Simulation summary

1. gas-phase reaction ZnCl(OEt) → ZnCl(OH) + C2H4: CCSD(T)//PBE0-D3(BJ) (remark: not checked against measurements) single-step enthalpy barrier at 298 K 252.1 kJ/mol
2. CCHCHCC* → CHCHCC* + C* on Mo(111): r²SCAN+rVV10//rev-vdW-DF2 (remark: the same calculation in rev-vdW-DF2 missed its lab check; a much lower path may exist) forward activation barrier from the adsorbed reactant 1.22 eV
3. gaseous SiMe2Br2⁻, doublet, anion of: dibromodimethylsilane: ωB97X-D3(BJ) center–ligand internuclear distance R(Si–C) 1.893 Å, center–ligand internuclear distance R(Si–Br) 2.497 Å, angle subtended at Si by two Br atoms 158 degrees, smallest ∠(Br–Si–C) 96 degrees, largest Br–Si–C bond angle 97 degrees, angle subtended at Si by two C atoms 107 degrees
4. pair of neutral Al and As atoms in vacuum, lowest electronic state found, classical scattering by the repulsive part of the potential, by centre-of-mass energy: scalar-relativistic CCSD(T) (remark: not checked against measurements) momentum-transfer cross section at 100 eV 3.16 Å², momentum-transfer cross section at 300 eV 1.83 Å², momentum-transfer cross section at 1000 eV 0.926 Å², momentum-transfer cross section at 3000 eV 0.426 Å²